Simulation summary

We ran GFN1-xTB (tight binding) on Ga5AlN6 (P31m, No. 157) ((0001)-plane biaxial strain: +3%) and found that its V/N is 13 Å3/atom.
When BaBi2Mn2O8 (R-3, No. 148) is calculated with PBE+U, the formation energy from the elements is -1.8 eV per atom.
When monoclinic AlNbO4 (C2/m, No. 12) (uniaxial strain ε = -1.2% along [100]) is calculated with revPBE, the strain energy per atom is 1.087 meV atom⁻¹ and the uniaxial tensile stress (negative in compression) is -2.418 GPa.
When Sn2As2O7 (P21/c, No. 14) is calculated with DFT (PBEsol), the V/N is 17 Å3/atom.